r²SCAN predicts that yttrium at the lanthanum position neighboring yttrium at the lanthanum position (Y_La–Y_La) in hexagonal lanthanum oxide (charge 0) (remark: such values missed their lab check, which had only other elements) has an initial-state La 3d core-level binding-energy shift relative to the perfect crystal, averaged over 2 atoms 3.3 Å from the defect center of -0.02 eV, an initial-state La 3d core-level binding-energy shift relative to the perfect crystal, averaged over 2 atoms 4.3 Å from the defect center of 0.08 eV, an initial-state La 3d core-level binding-energy shift relative to the perfect crystal, averaged over 2 atoms 4.7 Å from the defect center of -0.08 eV and an initial-state La 3d core-level binding-energy shift relative to the perfect crystal, averaged over 2 atoms 5.9 Å from the defect center of 0.09 eV.